First-principles data

With optB86b-vdW, we obtain for CdCl2-type NiI₂ (space group R3̄m, #166) a volume of 28.1 Å³/atom.